Calculated properties

Task: estimate the HSE06 + SOC result for Sr₂ZnAsP (space group Cmc2₁, orthorhombic).
Answer: intrinsic a-axis conductivity per unit relaxation time (σ_a/τ) at T = 900 K 0.00099 ×10¹⁸ per Ω m s, intrinsic b-axis conductivity per unit relaxation time (σ_b/τ) at T = 900 K 0.00031 ×10¹⁸ per Ω m s and σ_cc/τ at zero doping and T = 900 K 0.00049 ×10¹⁸ per Ω m s